First-principles data

We ran PBEsol ΔSCF on r2SCAN+rVV10 geometries on a surface Co atom (bonded to 9 Co, and to O of the adsorbate; level with the adsorbate-free surface's top heavy atom; one of 2 alike) beside reacted MoOCl4 (split into Cl2MoO (on Co) and 2 × Cl (on Co)) on bare Co(0001) surface (coverage 1.19 per nm²) (remark: its lab check passed, but had no case like this; other products may be lower; about the mean of a spin-split line) and found that its binding energy offset of the cobalt 2p3/2 photoemission peak from the substrate's own peak is -0.16 eV.